formula & space group & system & theory & result \\
\hline
YRh5SnP2 & P4/mmm, No. 123 & neutral Rh on the Sn site (Rh_Sn), periodic cell with 36 atoms & HISS & density of states N(E) averaged over approximately E_F ± 0.4 eV 0.393 states/eV per atom \\
ordered Zr0.75Ti0.25V2N & I4mm, No. 107 & - & SG4 & density of states N(E) averaged over approximately E_F ± 0.4 eV 0.830 states/eV per atom; energy of mixing ΔE_mix (reference states: TiV2N and ZrV2N, both in space group P4/nmm) 21.41 meV/atom \\
HfSnS2Te2 & P3m1 & - & OFR2 & density of states N(E) averaged over approximately E_F ± 0.4 eV 0.331 states/eV per atom \\
Sc3Ni2In4 & P-6, No. 174 & Cd substitutional on In (Cd_In) (11-fold site), 1 out of 12 & rev-vdW-DF2 & density of states N(E) averaged over approximately E_F ± 0.4 eV 0.470 states/eV per atom \\
Co5Ag3 & P3m1, No. 156 & Au substitutional on Ag (Au_Ag) (site 2 of 3), 16.7% Au doping & DFT-LDA & density of states N(E) averaged over approximately E_F ± 0.4 eV 1.043 states/eV per atom; spin polarization near the Fermi level -62.90 %; net μ_spin per cell 16.06 μ_B; largest local magnetic moment (spin contribution) 1.652 μ_B \\
InB4Sb5 & Cm, No. 8 & neutral Sb-site vacancy (V_Sb) (next to 3 B), periodic cell with 30 atoms & DFT-LDA & density of states N(E) averaged over approximately E_F ± 0.4 eV 0.153 states/eV per atom \\
VSn3S8 & R-3m, No. 166 & Sb substitutional on S (Sb_S) (next to 3 Sn), 1 out of 16 & DFT-LDA & density of states N(E) averaged over approximately E_F ± 0.4 eV 0.310 states/eV per atom; net μ_spin per cell 0.001 μ_B; largest local magnetic moment (spin contribution) 0.004 μ_B \\
Sc4TiAs5 & I4/m, No. 87 & neutral As-site vacancy (V_As) (next to 5 Sc and 1 Ti), periodic cell with 40 atoms & N12 & density of states N(E) averaged over approximately E_F ± 0.4 eV 0.416 states/eV per atom \\